Computed values

PBEsol ΔSCF on r2SCAN geometries gives Bi on Si's site next to Zn on Si's site in diamond cubic Si (Fd-3m) (charge -1, atom: Bi with 3 Si at 2.62 Å and 1 Zn at 2.65 Å, part of the defect) (remark: such values missed their lab check, which had only other elements; one k-point can split like atoms by about 0.3 eV; the frozen core may make Bi's shifts too large) a Bi 4f binding energy minus that of bismuth substituting for silicon in charge state +1 of -1.00 eV.
r2SCAN ΔSCF predicts that bismuth incorporated on the gallium sublattice (Bi$_{\mathrm{Ga}}$) in beta-Ga$_{2}$O$_{3}$ (C2/m) (charge 0, on the Ga site with 6 O at 1.94 to 2.07 Å, atom: Bi with 6 O at 2.22 to 2.37 Å, part of the defect) (remark: such values missed their lab check, which had only other elements; the frozen core may make Bi's shifts too large; less sure, as charge may have moved towards the hole) has a Bi 4f binding energy minus that of bismuth substituting for gallium in charge state +2 of -2.02 eV and a core-hole screening contribution to the Bi 4f binding-energy shift with respect to substitutional Bi_Ga with charge +2 of 0.21 eV.